Computed values

DFT-r2SCAN predicts that Ca(OH)Br in P63mc has a conduction-band effective mass parallel to the ab plane of 0.39 mₑ and an effective mass of electrons along the crystallographic c axis of 0.35 mₑ.

DFT-r2SCAN gives CaSn₉Sr₂ in P4/mmm, no. 123 a Vzz(Sr) of 0.46 ×10²¹ V/m², an electric field gradient asymmetry η at the strontium nucleus of 0.00, a magnitude of the Sr quadrupole coupling constant of 3.41 MHz, a highest nuclear quadrupole resonance frequency of strontium of 0.568 MHz, a Vzz(Ca) of -0.28 ×10²¹ V/m² and an electric field gradient asymmetry η at the calcium nucleus of 0.00.

DFT-r2SCAN gives Ag₃Ba₂PtSn₄ in P-4m2, no. 115 an absorption cross section per unit volume of a small sphere in water from 400 to 700 nm of 25 μm²/μm³ and an absorption cross section per unit volume of a small sphere in water from 700 to 1350 nm of 6.3 μm²/μm³.

r²SCAN shifted to the HSE06 gap gives Al₂SSi in I-42d, no. 122 a calculated excess of the optical onset over the energy gap of 0.56 eV, a photon energy hν at the 10 per micron onset of direct absorption of 2.81 eV, a direct-transition absorption coefficient α(589 nm) of 0.00 per μm and a photovoltaic efficiency limit of a 0.5 μm film from direct optical transitions of 11.6 %.